At the rev-vdW-DF2 level, bond scission in Si3H8* yielding SiH3SiHSiH3* + H* on hexagonal MoSi2(10-11) terminated by Si atoms (remark: the saddle is mainly another motion than the bond's breaking) shows a transition-state Si–H bond length for the bond being broken of 1.53 angstrom, a ν‡ (magnitude of the imaginary frequency, fixed slab) of 27 1/cm, a transition-state net Bader charge of the adsorbate of -0.02 e and a change in forward activation energy on including zero-point energy of -0.02 eV.